{"formula": "InGaZnO4", "sg": "P2/m", "case": "N on O's site, with its cations ordered, on the O site with 2 Ga + 2 Zn neighbours at a mean 1.99 Å, net spin 2 μB at charge +3 and 1 μB at charge +2", "xc": "HISS", "remark": "one charge is never the lowest (negative U); the spin is unsure; an unsure charge correction", "mass-weighted lattice relaxation ΔQ between the +3 and +2 charge states [amu^½ Å]": 5.05, "peak atomic displacement for the +3/+2 charge-state pair [Å]": 0.37}
{"formula": "bixbyite In2O3", "case": "Al_{In} center, on In bonded to 6 O at 2.19 Å on average, magnetization 1 μB per cell at charge +1 and 0 μB per cell at charge 0, not the lowest-energy form at charge 0", "xc": "DD-r2SCAN", "mass-weighted lattice relaxation ΔQ between the +1 and 0 charge states [amu^½ Å]": 2.97, "peak atomic displacement for the +1/0 charge-state pair [Å]": 0.29}
{"formula": "beta-Ga2O3", "sg": "#12", "case": "Va_{Ga} center, on Ga bonded to 4 O at 1.84 Å on average, magnetization 2 μB per cell at charge -1 and 1 μB per cell at charge -2, not the lowest-energy form at charge -2", "xc": "r2SCAN", "remark": "one charge is never the lowest (negative U)", "mass-weighted lattice relaxation ΔQ between the -1 and -2 charge states [amu^½ Å]": 2.37, "peak atomic displacement for the -1/-2 charge-state pair [Å]": 0.18}
{"formula": "monoclinic HfO2", "sg": "#14", "case": "N_{O} center, O site with 3 Hf ligands, mean bond length 2.08 Å, net spin moment 0 μB when the charge is +5 and 1 μB when it is +4", "xc": "r2SCAN", "remark": "it has rearranged away from the named sites; an unsure charge correction; one charge would lose its carrier to a band", "mass-weighted lattice relaxation ΔQ between the +5 and +4 charge states [amu^½ Å]": 2.64, "peak atomic displacement for the +5/+4 charge-state pair [Å]": 0.25}